YSc3S6 (space group P21/m, No. 11) by DFT-r2SCAN -> hole effective mass along a direction 3° from [10−1] 0.32 m₀, b-axis hole effective mass 1.4 m₀, hole effective mass along a direction 4° from [101] 1.7 m₀
Ti6NiZn5 (space group Immm, No. 71) by DFT-r2SCAN -> plasma energy 1.55 eV, Fermi-surface rms average of vF 1.58 ×10⁵ m/s, resistivity–mean free path product (ρλ) 36.5 ×10⁻¹⁶ Ω m², ωp,min 1.38 eV, ħω_p (max) 1.70 eV, best-axis ρλ 31.7 ×10⁻¹⁶ Ω m²
AgCl4F (space group C2/c) by DFT-HSE06 -> computed minimum vertical gap between the valence and conduction bands 2.83 eV, computed electronic band gap Eg with SOC included 2.81 eV
C6H16Cl4N4Pt (space group P21/c, No. 14) by r²SCAN+rVV10 -> valence-band separation Ev1 − Ev2 0.00 eV